| Crystal | Symmetry | System | Functional | Remark | Result |
|---|---|---|---|---|---|
| hydroxylated α-cristobalite SiO2(101) (single silanols, 4.9 OH/nm²) | - | band of the Si-O stretch of O bonded to Hf and Si (mixed with the Hf-O stretch of O bonded to Hf and Si; one mode per cell) at the reacting site before the step Hf-O-H* + Zr(NMe2)4 → Hf-O-Zr(NMe2)3* + HNMe2 (earlier: HfCl4 binds at O-H and loses Cl as HCl, then H2O replaces the grafted group's Cl with OH, releasing HCl (three times)), slab model with a cell area of 1.6 nm² | r²SCAN+rVV10 | such values missed their lab check in r2SCAN+rVV10 | harmonic wavenumber 1051 cm-1; harmonic wavenumber with D in place of H 1045 cm-1 |
| β-Si3N4(0001) with 6.0 NH2 and 6.0 NH per nm² | - | band of the symmetric N-H stretch of weakly hydrogen-bonded NH2 bonded to Si (one mode per cell) at the reacting site after the step N-H* + RuCp2 → N-Ru(C5H5)* + CpH, 1.5 nm² cell | PBEsol | such values missed their lab check in r2SCAN+rVV10; the product may have lower forms | harmonic wavenumber 3322 cm-1 |
| pristine Mo(110) slab | - | band of the C-H stretch of CH3 bonded to C (the higher in wavenumber of 2 such; one mode per cell) at the reacting site before the step Et* → CH2=CH2* + H* (earlier: Et is adsorbed alone), slab model with a cell area of 1.1 nm² | r²SCAN+rVV10 | such values missed their lab check in r2SCAN+rVV10 | harmonic wavenumber 3041 cm-1; anharmonic wavenumber (Morse estimate) 2910 cm-1; harmonic wavenumber with D in place of H 2207 cm-1 |
| NH2/H-terminated AlN(10-10) (one NH2 on each surface Al, one H on each surface N) | - | band of the N-H stretch of weakly hydrogen-bonded NH bonded to Al and Hf (one mode per cell) at the reacting site before the step N-H* + N-Hf(NH2)3* → (N)2Hf(NH2)2* + NH3 (earlier: HfCl4 binds at N-H and loses Cl as HCl, then NH3 replaces the grafted group's Cl with NH2, releasing HCl (three times)), slab model with a cell area of 0.9 nm² | PBEsol | another conformer than in r2SCAN+rVV10 | harmonic wavenumber 3278 cm-1 |
| zinc-blende InP | F-43m | N on P's site next to interstitial H, charge 0, C3v symmetry, local vibrational mode: the 3rd highest of 4, 2-fold degenerate | RPBE at r²SCAN's lattice | - | harmonic wavenumber (64-site cell, one k-point) 429 cm-1 |
| pristine Cu(111) slab | - | band of the antisymmetric deformation of CH3 bonded to Si (mixed with the antisymmetric deformation of CH3 bonded to N; umbrella of CH3 bonded to N; 7 modes per cell) at the reacting site after the step SiMe3(NMe2) → SiMe3* + NMe2*, slab model with a cell area of 0.9 nm² | rev-vdW-DF2 | such values missed their lab check in r2SCAN+rVV10; the product may have lower forms | harmonic wavenumber (intensity-weighted mean) 1391 cm-1 |
| hexagonal lanthanum oxide | - | complex formed by N at the O position and Si at the La position, charge +2, at a 4-fold site of O, C1 symmetry, local vibrational mode: the 3rd highest of 5 | HSE06 at r²SCAN's lattice | its lab check passed, but had no case like this | harmonic wavenumber 813 cm-1 |
| bare Ru(0001) | - | band of the in-plane vibration of H bonded to three Ru (the higher in wavenumber of 2 such; 6 modes per cell) at the reacting site after the step SiH2* → SiH* + H* (earlier: SiH4 dissociates at its bond to H, then the fragment gives H to the face), 1.0 nm² cell | rev-vdW-DF2 | such values missed their lab check in r2SCAN+rVV10; one H had left the Si atom beforehand, which the equation doesn't show; the product may have lower forms | harmonic wavenumber (intensity-weighted mean) 793 cm-1 |
| H-saturated Si(100)-2×1 (two H per dimer, one on each Si) | - | band of the rock of CH3 bonded to O (4 modes per cell) at the reacting site after the step Si-H* + SiPh(OMe)3 → Si-SiPh(OMe)2* + MeOH, slab model with a cell area of 1.2 nm² | r²SCAN+rVV10 | the product may have lower forms | harmonic wavenumber (intensity-weighted mean) 1196 cm-1; harmonic wavenumber with D in place of H 923 cm-1 |
| H-saturated Ge(100)-2×1 (two H per dimer, one on each Ge) | - | band of the C-C stretch of CH3 bonded to C (mixed with the rock of CH3 bonded to C; the higher in wavenumber of 2 such; one mode per cell) at the reacting site after the step Ge-H* + Hf(NEtMe)4 → Ge-Hf(NEtMe)3* + HNEtMe, slab model with a cell area of 1.3 nm² | r²SCAN+rVV10 | the product may have lower forms | harmonic wavenumber 1073 cm-1 |
| wurtzite gallium nitride | P6_3mc | complex formed by Be at the Ga position and P at the N position, charge 0, Cs symmetry, local vibrational mode: the highest of 6, mainly a stretch of P-Be, in a phonon gap | HSE06 at r²SCAN's lattice | its lab check passed, but had no case like this | harmonic wavenumber 521 cm-1 |
| amorphous InGaZnO4 with a surface OH density of 6.9 nm⁻² | - | band of the Ga-O stretch of OH bonded to Ga (one mode per cell) at the reacting site before the step O-AlCl2* + H2O → O-AlCl(OH)* + HCl (earlier: AlCl3 monomer binds at O-H and loses Cl as HCl), slab model with a cell area of 1.2 nm² | PBEsol | such values missed their lab check in r2SCAN+rVV10; one small patch, and a learned potential made the glass | harmonic wavenumber 599 cm-1 |